Simulation summary

With HSEsol, we obtain for Mg2Ir4InGe3 (P-4m2) (remark: doubtful) a density of states within about 0.2 eV of the Fermi energy of 0.228 states/eV per atom.

Calculations on orthorhombic La₂Pd₂Ag (Cmmm) (-1% biaxial strain in the (001) plane) with DFT (PBEsol) yield a density of states within about 0.2 eV of the Fermi energy of 0.690 states/eV per atom, an energy difference ΔE with respect to the unstrained lattice of 1.859 meV/atom and a mean biaxial stress (tension positive) of -1.217 GPa.

Calculations on MnCoPd2Ni2 (P2/m) (-1.5% uniaxial strain along [010]) with HSE06 hybrid DFT (remark: doubtful: the cell isn't fully relaxed) yield a density of states within about 0.2 eV of the Fermi energy of 0.311 states/eV per atom, a spin polarization P close to the Fermi level of -38.82 %, a maximum local spin moment of 4.148 μB, an energy difference ΔE with respect to the unstrained lattice of 31.51 meV/atom and a uniaxial normal stress (compression negative) of -2.712 GPa.

Calculations on trigonal Lu₃PBi₂ (P-3m1) (-1.5% biaxial strain in the (0001) plane) with revTPSS yield a density of states within about 0.2 eV of the Fermi energy of 0.242 states/eV per atom.

With rev-vdW-DF2, we obtain for B27 TiSi (+1.5% shear strain between [010] and [001]) a density of states within about 0.2 eV of the Fermi energy of 0.310 states/eV per atom.

With r2SCAN meta-GGA, we obtain for orthorhombic Ni₂AuAgIn₂ (Amm2) a density of states within about 0.2 eV of the Fermi energy of 0.450 states/eV per atom.

With PBEsol+SOC, we obtain for rhombohedral CuMg₃O₄ (R-3m) a density of states within about 0.2 eV of the Fermi energy of 0.508 states/eV per atom, a maximum local spin moment of 0.605 μB and a magnitude of the largest atomic orbital magnetic moment of 0.081 μB.

Calculations on Ge3C2 (I-4m2) (at 6 GPa) with rev-vdW-DF2 yield a density of states within about 0.2 eV of the Fermi energy of 0.312 states/eV per atom.

Calculations on cubic Pd₇Ge (Fm-3m) (+2.4% biaxial strain in the (001) plane, other dimensions held) with r2SCAN meta-GGA yield a density of states within about 0.2 eV of the Fermi energy of 1.294 states/eV per atom, an energy difference ΔE with respect to the unstrained lattice of 18.52 meV/atom and a mean biaxial stress (tension positive) of 7.806 GPa.

Calculations on orthorhombic Hf₃W (Immm) with rev-vdW-DF2 yield a density of states within about 0.2 eV of the Fermi energy of 0.968 states/eV per atom and a ⟨v_F⟩ of 3.632 10⁵ m/s.

With AM05, we obtain for In2Hf3N4 (P-3m1) a density of states within about 0.2 eV of the Fermi energy of 0.213 states/eV per atom.

With DFT (PBEsol), we obtain for Pb2FeWO6 (Fm-3m) a density of states within about 0.2 eV of the Fermi energy of 0.229 states/eV per atom, a spin polarization P close to the Fermi level of -100 % and a maximum local spin moment of 3.687 μB.

With SCAN+rVV10, we obtain for cubic MoGa₆ (Fm-3m) a density of states within about 0.2 eV of the Fermi energy of 0.804 states/eV per atom.

With TM, we obtain for L12-ordered Au₃Cu (+2% biaxial strain in the (111) plane, other dimensions held) (remark: doubtful) a density of states within about 0.2 eV of the Fermi energy of 0.333 states/eV per atom and a ⟨v_F⟩ of 8.729 10⁵ m/s.

Calculations on orthorhombic Sr₂IrRhZn₄ (Amm2) (+2.25% shear strain between [001] and [100]) with MS0 yield a density of states within about 0.2 eV of the Fermi energy of 0.495 states/eV per atom.

With optB88-vdW, we obtain for tetragonal YB₂C₂ (P4/mbm) a density of states within about 0.2 eV of the Fermi energy of 0.186 states/eV per atom.